Computed values

- ZrO2:La (Pca2₁, 6.25% cation-site substitution, 1.56% of O sites vacant for charge balance), (001) film, +1% biaxial strain, one Zr30La2O63 SQS: r2SCAN+rVV10 effective coordination number of La 6.6, mean bond length of La 2.403 Å, effective coordination number of Zr 6.5, mean bond length of Zr 2.149 Å, effective coordination number of O 3.3, mean bond length of O 2.155 Å